AgHfPd (space group C2/m) by r2SCAN => E<sub>f</sub> -0.5 eV/atom
Ag<sub>8</sub>Ga (space group I4/mmm) by r2SCAN => E<sub>f</sub> 0.0 eV/atom